First-principles data

| Crystal | Space group | Case | Method | Density of states within about 0.2 eV of the Fermi energy [states/eV per atom] |
|---|---|---|---|---|
| MoHfSe4 | - | 2D sheet, at the lattice parameters of VMoSe4 | DFT-PBEsol | 0.528 |
| SnZn3O4 | P4/mmm | - | DFT-r2SCAN | 0.084 |